Calculated properties

K4Li2AlGaP4 in I222 was studied in DFT-PBEsol (remark: doubtful), where its hole mass (harmonic mean over directions) equals 1.648 m_e.
Within rev-vdW-DF2, InGa7Se5S3 in P3m1 (-1.5% (0001) biaxial strain) is found to have a hole mass (harmonic mean over directions) of 0.309 m_e, an energy relative to the unstrained cell of 4.125 meV/atom and a mean in-plane stress, positive in tension of -1.754 GPa.
Within DFT-PBEsol, BaSrHgP2 in Cmc2_1 is found to have a hole mass (harmonic mean over directions) of 0.249 m_e.
Within DFT-r2SCAN, InAl4AsSb4 in I-4 (under 1 GPa) is found to have a hole mass (harmonic mean over directions) of 0.202 m_e, a shear modulus (Hill average) of 32.45 GPa, a Young's modulus (Hill average) of 82.68 GPa, an elastic constant C11 of 97.67 GPa and an elastic constant C12 of 39.04 GPa.